With DFT (r2SCAN), we obtain for Pd3Au3In2 (Pmmm) (-1.5% uniaxial strain along [001]) a distance from Pd to its farthest first-shell neighbor of 2.941 Å and an avg. transverse strain εT of 0.671 %. With TM, we obtain for a sheet of AmOBr (+0.75% biaxial strain in its plane) (remark: doubtful) a work function Φ of 5.2 eV. With hybrid DFT (HSE06), we obtain for CaZrO3 (R-3c) an E_form of -3.4 eV per atom. In the lab, CaZrO3 (Pnma) shows a formation enthalpy of -3.6591 eV/atom (298 K). With DFT (LDA), we obtain for VNbCN (C2/m, No. 12) (at a pressure of 6 GPa) a calculated energy band gap of 0.0 eV. With PET-OMat-S (machine-learned potential), we obtain for CoNiV₂Sb₄ (P312, No. 149) (remark: doubtful: it relaxed to a cell whose proportions differ from the given one's by over 8%) an E_form of -0.1 eV per atom. Calculations on B₆PN₃Sb₂ (P3m1, No. 156) with DFT (r2SCAN) yield a mean density of states in a window of roughly ±0.4 eV centred on EF of 0.188 states/eV per atom. Calculations on HfSb (Fm-3m) with DFT (r2SCAN) yield a mean density of states in a window of roughly ±0.2 eV centred on EF of 0.570 states/eV per atom, a mean magnitude of the group velocity on the Fermi surface of 7.047 10⁵ m/s and an energy difference ΔE with respect to the P63/mmc phase of 133.6 meV/atom. Calculations on VAu₃ (Pm3̄m, No. 221) (moments aligned in the same direction) with WC yield a net spin moment of 0.8 μ_B/atom.